We ran rev-vdW-DF2 on the band of the Si-O stretch of OH bonded to Si (the lower in wavenumber of 2 such; one mode per cell) at the reacting site before the step O-H* + O-SiH3* → (O)2SiH2* + H2 (earlier: SiH3(NiPr2) binds at O-H and loses NiPr2 as HNiPr2) on amorphous SiO2 slab bearing 4.1 OH per square nanometer of surface (supercell cross-section 1.5 nm²) (remark: such values missed their lab check in r2SCAN+rVV10; one small patch, and a learned potential made the glass) and found that its harmonic wavenumber is 904 cm-1.
We ran r2SCAN+rVV10 on an unsupported 8-cation-layer HfO2 (201) slab cleaved from the antipolar Pbca phase (indices for (a, b, c) = (10.0, 5.2, 5.0) Å, 3 H2O(ads) per 74 Å² on each side) (remark: not checked against measurements; sensitive to the arrangement of H) and found that its average bond length d_avg in cation layer 7 counted from the side where the vacuum level is higher is 2.133 angstrom and its average bond length d_avg in cation layer 8 counted from the side where the vacuum level is higher is 2.074 angstrom.